Calculated properties

Calculations on Hf1 Ni1 Ru1 Si2 (I-4m2) with r2SCAN (remark: doubtful: it includes the strain energy of another functional's geometry) yield a ΔE_f of -0.75 eV/atom.
Calculations on N1 Ti2 Y1 (P6_3/mmc) with LDA (remark: doubtful: it includes the strain energy of another functional's geometry) yield a ΔE_f of -1.00 eV/atom.
With PBEsol, we obtain for SnPb3Te4 (Pm-3m) a ΔE_f of -0.35 eV/atom.
With PET-MAD-S 1.6 (machine-learned potential), we obtain for Al1 Cu1 Ti2 (P3m1) a ΔE_f of -0.06 eV/atom.